PBE+U gives Gd<sub>3</sub>FeTl<sub>10</sub> (Pmmm) a magnetic moment per atom of 1.44 μB/atom.
rev-vdW-DF2 gives Mn<sub>2</sub>BiCl (P4mm) a magnetic moment per atom of 0.00 μB/atom.
WC gives MnMoGe2 (P21) a magnetic moment per atom of 0.61 μB/atom.
GGA-PBEsol predicts that Co<sub>2</sub>Ni<sub>2</sub>Al<sub>3</sub> (R-3m) (+2.4% biaxial strain in the (0001) plane) (remark: doubtful) has a magnetic moment per atom of 0.01 μB/atom.
GGA-PBEsol gives Co2NiCu (Cm) a magnetic moment per atom of 0.96 μB/atom.
HSE predicts that a two-dimensional crystal of InCr<sub>3</sub>O<sub>4</sub>Cl<sub>4</sub> has a magnetic moment per atom of 0.75 μB/atom.
GGA-PBEsol gives a two-dimensional crystal of CoBr<sub>2</sub> a magnetic moment per atom of 0.99 μB/atom.
rev-vdW-DF2 predicts that MnI<sub>2</sub> (C2/m) (+1.2% uniaxial strain along [010]) has a magnetic moment per atom of 0.00 μB/atom.
GGA-PBEsol gives CoNiAl<sub>2</sub> (P4/mmm) (+2% biaxial strain in the (001) plane) a magnetic moment per atom of 0.12 μB/atom.
LAK gives TaFePtNi (P4mm) a magnetic moment per atom of 1.03 μB/atom.
GGA-PBEsol gives ZrMn<sub>6</sub>Al<sub>3</sub>As<sub>3</sub> (P-6m2) (+3% biaxial strain in the (0001) plane) a magnetic moment per atom of 0.92 μB/atom.
r²SCAN gives TaCrMoC<sub>3</sub> (P3m1) (-1% biaxial strain in the (0001) plane) a magnetic moment per atom of 0.34 μB/atom.